Simulation summary

At the GGA-PBEsol level, Cs2AgInCl6 double perovskite (Fm-3m) (remark: doubtful) shows a static permittivity of 10.0.